First-principles data

Task: estimate the HSE06 result for Zr2C in R-3m.
Answer: N(E) within ~0.2 eV of E$_{F}$ 0.461 states/eV per atom and Fermi-surface average of v$_{F}$ 4.554 10⁵ m/s

Q: What does PBEsol+SOC give for HfAu$_{4}$Si in Cmmm, No. 65 (on the lattice of HfAu4Ga)?
A: The N(E) within ~0.2 eV of E$_{F}$ is 0.244 states/eV per atom.

Q: What does PBEsol+SOC give for NiCu in Pmma, No. 51 (on the lattice of PtCu)?
A: The N(E) within ~0.2 eV of E$_{F}$ is 1.578 states/eV per atom, the highest spin moment of any atom is 0.333 μ_B and the maximum absolute m$_{orb}$ over all atomic sites is 0.052 μ_B.

Task: estimate the TASK result for Zr$_{2}$Mo in C2/m, No. 12 (on the lattice of Ti2Mo).
Answer: N(E) within ~0.2 eV of E$_{F}$ 1.020 states/eV per atom and Fermi-surface average of v$_{F}$ 4.871 10⁵ m/s

Task: estimate the MS1 result for Ti$_{2}$SiC in P4/mmm, No. 123 (+1% uniaxial strain along [100], other dimensions held).
Answer: N(E) within ~0.2 eV of E$_{F}$ 0.151 states/eV per atom, Fermi-surface average of v$_{F}$ 4.151 10⁵ m/s, strain energy 1.145 meV atom⁻¹ and applied uniaxial stress (σ > 0 for tension) 2.900 GPa

Task: estimate the HISS result for Mo$_{5}$Pt in Cmmm, No. 65 (on the lattice of V5Pt).
Answer: N(E) within ~0.2 eV of E$_{F}$ 0.676 states/eV per atom

Q: What does r2SCAN give for AlNb$_{4}$ in I4/m, No. 87?
A: The N(E) within ~0.2 eV of E$_{F}$ is 1.112 states/eV per atom.

Task: estimate the WC result for HfCrPt$_{4}$ in Pmmm, No. 47 (on the lattice of HfMoPt4).
Answer: N(E) within ~0.2 eV of E$_{F}$ 0.740 states/eV per atom, electron spin polarization in an energy window around E$_{F}$ 24.34 % and highest spin moment of any atom 2.119 μ_B

Q: What does r2SCAN+SOC give for Al$_{4}$N$_{3}$P in P3m1, No. 156?
A: The N(E) within ~0.2 eV of E$_{F}$ is 0.036 states/eV per atom.

Q: What does r2SCAN give for Sc$_{2}$N in R$\bar{3}$m, No. 166?
A: The N(E) within ~0.2 eV of E$_{F}$ is 0.768 states/eV per atom, the Drude ħω_p (rms average over x, y and z) is 2.902 eV, the unscreened plasma energy in the basal plane is 3.345 eV, the Drude plasma energy ħω_p along the c axis is 1.698 eV, the ρ × λ (directional average) is 16.19 10⁻¹⁶ Ω m² and the in-plane ρ$_{0}$ × λ (⊥ c) is 12.32 10⁻¹⁶ Ω m².

Q: What does TM give for NbVIr2 in P4/mmm?
A: The N(E) within ~0.2 eV of E$_{F}$ is 0.860 states/eV per atom and the Fermi-surface average of v$_{F}$ is 4.190 10⁵ m/s.

Task: estimate the PBEsol result for TaNbMoAu in F-43m.
Answer: N(E) within ~0.2 eV of E$_{F}$ 0.826 states/eV per atom, Fermi-surface average of v$_{F}$ 3.785 10⁵ m/s, second-order elastic constant C$_{11}$ 213.3 GPa, second-order elastic constant C$_{12}$ 228.1 GPa, second-order elastic constant C$_{44}$ 85.54 GPa and Drude ħω_p (rms average over x, y and z) 4.501 eV

Q: What does SCAN give for YRh$_{2}$PtB in P4/mmm, No. 123?
A: The N(E) within ~0.2 eV of E$_{F}$ is 0.055 states/eV per atom.

Task: estimate the PBEsol result for Al$_{4}$NAs$_{3}$ in Amm2, No. 38 (+0.5% biaxial strain in the (001) plane) (remark: doubtful: the average over energy may be far from the value at the Fermi level itself, and can even change the other way).
Answer: N(E) within ~0.2 eV of E$_{F}$ 0.136 states/eV per atom

Q: What does PBEsol give for KRhF$_{6}$ in R$\bar{3}$, No. 148 (at 20 GPa)?
A: The N(E) within ~0.2 eV of E$_{F}$ is 0.623 states/eV per atom, the electron spin polarization in an energy window around E$_{F}$ is -98.57 % and the highest spin moment of any atom is 0.967 μ_B.

Task: estimate the HSE06 result for NbTaW$_{4}$ in Cmmm, No. 65.
Answer: N(E) within ~0.2 eV of E$_{F}$ 0.347 states/eV per atom

Task: estimate the r2SCAN result for MoAu$_{6}$Zn in P4/mmm, No. 123.
Answer: N(E) within ~0.2 eV of E$_{F}$ 0.380 states/eV per atom, electron spin polarization in an energy window around E$_{F}$ -32.56 % and highest spin moment of any atom 2.918 μ_B

Task: estimate the SG4 result for Mg$_{2}$AuInSe$_{4}$ in Cm, No. 8.
Answer: N(E) within ~0.2 eV of E$_{F}$ 0.062 states/eV per atom

Task: estimate the r2SCAN result for La2CuZn in Pmm2.
Answer: N(E) within ~0.2 eV of E$_{F}$ 0.713 states/eV per atom, Fermi-surface average of v$_{F}$ 3.775 10⁵ m/s, Drude ħω_p (rms average over x, y and z) 3.751 eV and ρ × λ (directional average) 17.38 10⁻¹⁶ Ω m²

Task: estimate the LAK result for Ga$_{2}$AlN$_{2}$P in P3m1, No. 156 (-2% biaxial strain in the (11-20) plane).
Answer: N(E) within ~0.2 eV of E$_{F}$ 0.034 states/eV per atom

Task: estimate the LDA result for C11b Cr$_{2}$Al (+1% uniaxial strain along [100]).
Answer: N(E) within ~0.2 eV of E$_{F}$ 0.831 states/eV per atom, Fermi-surface average of v$_{F}$ 2.779 10⁵ m/s, strain energy 1.141 meV atom⁻¹ and applied uniaxial stress (σ > 0 for tension) 3.079 GPa

Task: estimate the PBEsol result for CdLa3O in Pm-3m (remark: doubtful).
Answer: N(E) within ~0.2 eV of E$_{F}$ 0.661 states/eV per atom

Q: What does r2SCAN give for WO$_{2}$ in Fm$\bar{3}$m, No. 225 (at 10 GPa)?
A: The N(E) within ~0.2 eV of E$_{F}$ is 1.465 states/eV per atom and the Fermi-surface average of v$_{F}$ is 2.017 10⁵ m/s.

Q: What does r2SCAN give for Cr2Ir in Cmcm (+2.25% shear strain between [100] and [010])?
A: The N(E) within ~0.2 eV of E$_{F}$ is 1.029 states/eV per atom, the strain energy is 2.788 meV atom⁻¹ and the τ is 3.191 GPa.

Task: estimate the PBEsol result for Ti$_{2}$CuAl in Pmmm, No. 47.
Answer: N(E) within ~0.2 eV of E$_{F}$ 0.948 states/eV per atom, Fermi-surface average of v$_{F}$ 3.194 10⁵ m/s, G$_{H}$ 58.43 GPa, modulus of elasticity (Hill average) 152.3 GPa, Drude ħω_p (rms average over x, y and z) 4.746 eV and ρ × λ (directional average) 8.655 10⁻¹⁶ Ω m²

Task: estimate the r2SCAN result for TiMo$_{4}$ in R$\bar{3}$m, No. 166.
Answer: N(E) within ~0.2 eV of E$_{F}$ 0.496 states/eV per atom

Task: estimate the LAK result for GaH$_{3}$ in Immm, No. 71.
Answer: N(E) within ~0.2 eV of E$_{F}$ 0.089 states/eV per atom

Q: What does PBEsol give for WMoIrAl in Pmmm, No. 47?
A: The N(E) within ~0.2 eV of E$_{F}$ is 0.477 states/eV per atom, the G$_{H}$ is 107.6 GPa, the modulus of elasticity (Hill average) is 284.8 GPa, the Drude ħω_p (rms average over x, y and z) is 4.681 eV, the ρ × λ (directional average) is 11.97 10⁻¹⁶ Ω m² and the Poisson's ratio (Voigt–Reuss–Hill average) is 0.323.

Task: estimate the r2SCAN result for Au2Al3 in P-3m1.
Answer: N(E) within ~0.2 eV of E$_{F}$ 0.259 states/eV per atom, Drude ħω_p (rms average over x, y and z) 6.841 eV, unscreened plasma energy in the basal plane 7.107 eV, Drude plasma energy ħω_p along the c axis 6.275 eV, ρ × λ (directional average) 11.80 10⁻¹⁶ Ω m² and in-plane ρ$_{0}$ × λ (⊥ c) 11.10 10⁻¹⁶ Ω m²

Q: What does LDA give for SrLaAg$_{2}$Si$_{2}$ in P$\bar{3}$m1, No. 164?
A: The N(E) within ~0.2 eV of E$_{F}$ is 0.530 states/eV per atom.

Task: estimate the r2SCAN result for ε-Au$_{3}$In (+1.5% biaxial strain in the (001) plane, other dimensions held).
Answer: N(E) within ~0.2 eV of E$_{F}$ 0.304 states/eV per atom and mean in-plane stress (negative in compression) 3.836 GPa

Q: What does HISS give for PdRhIn$_{2}$ in P4/mmm, No. 123?
A: The N(E) within ~0.2 eV of E$_{F}$ is 0.359 states/eV per atom and the Fermi-surface average of v$_{F}$ is 6.644 10⁵ m/s.